Simulation summary

formula, system, functional, remark, result
clean Si(111) 2×2 adatom reconstruction, "band of the symmetric Ge-H stretch of GeH3 bonded to Si (2 modes per cell) at the reacting site after the step Ge2H6(g) → GeH3* + GeH3* (at an adatom and the nearest rest atom (bare Si and bare Si)), 1.5 nm² cell", rev-vdW-DF2, the product may have lower forms, mean bond length ⟨r⟩ of the stretching bonds 1.543 angstrom
amorphous SiO2 surface with 4.1 OH groups per nm², "band of the Si-O stretch of OH bonded to Si (mixed with the motion of the slab's own bonds; the higher in wavenumber of 2 such; 4 modes per cell) at the reacting site before the step O-H* + O-MoOCl3* → (O)2MoOCl2* + HCl (earlier: MoOCl4 binds at O-H and loses Cl as HCl), 1.5 nm² cell", r2SCAN+rVV10, "one small patch, and a learned potential made the glass", mean bond length ⟨r⟩ of the stretching bonds 1.601 angstrom; Cartesian harmonic force constant k coupling the two atoms along their bond 30.9 eV/Å²; contrib. of named motion to band 52 %
bare Ir(111) surface, "band of the symmetric Ir-Si stretch of SiH2 bonded to three Ir (mixed with the rock of SiH2 bonded to three Ir; bend of IrH bonded to 9 Ir and Si; one mode per cell) at the reacting site before the step SiH3* → SiH2* + H* (earlier: SiH4 dissociates at its bond to H), 1.0 nm² cell", r2SCAN+rVV10, "one H had left the Si atom beforehand, which the equation doesn't show", mean bond length ⟨r⟩ of the stretching bonds 2.335 angstrom; Cartesian harmonic force constant k coupling the two atoms along their bond 9.1 eV/Å²; contrib. of named motion to band 36 %
hydroxylated (-111) face of monoclinic-phase HfO2 with singly coordinated OH at 2.3 nm⁻² and bridging OH at 2.3 nm⁻², "band of the Hf-O stretch of OH bonded to two Hf (one mode per cell) at the reacting site before the step O-MoF5* + H2O → O-MoF4(OH)* + HF (earlier: MoF6 binds at O-H and loses F as HF), 1.3 nm² cell", DFT-PBEsol, "other bonds also changed, which the equation doesn't show", mean bond length ⟨r⟩ of the stretching bonds 2.081 angstrom
β-Si3N4(0001) with 6.0 NH2 and 6.0 NH per nm², "band of the symmetric N-H stretch of weakly hydrogen-bonded NH2 bonded to Hf and Si (the higher in wavenumber of 2 such; one mode per cell) at the reacting site after the step N-HfCl2(NH2)* + NH3 → N-HfCl(NH2)2* + HCl (earlier: HfCl4 binds at N-H and loses Cl as HCl, then NH3 replaces the grafted group's Cl with NH2, releasing HCl), 1.5 nm² cell", r2SCAN+rVV10, the product may have lower forms, mean bond length ⟨r⟩ of the stretching bonds 1.011 angstrom; Cartesian harmonic force constant k coupling the two atoms along their bond 41.8 eV/Å²; H-bond contact distance between H and N 2.42 angstrom
amorphous InGaZnO4 surface with 6.9 OH groups per nm², "band of the O-H stretch of hydrogen-bonded OH bonded to Ga and In (one mode per cell) at the reacting site after the step O-H* + TiCl4 → O-TiCl3* + HCl, 1.2 nm² cell", rev-vdW-DF2, "one small patch, and a learned potential made the glass; the product may have lower forms", mean bond length ⟨r⟩ of the stretching bonds 0.985 angstrom
bare Rh(111), "band of the symmetric Rh-N stretch of N bonded to two C and two Rh (mixed with the motion of the slab's own bonds; one mode per cell) at the reacting site before the step NMe2* + H* → HNMe2 (earlier: HNMe2 dissociates at a bond to H), 1.0 nm² cell", r2SCAN+rVV10, -, mean bond length ⟨r⟩ of the stretching bonds 2.078 angstrom; Cartesian harmonic force constant k coupling the two atoms along their bond 6.2 eV/Å²; contrib. of named motion to band 48 %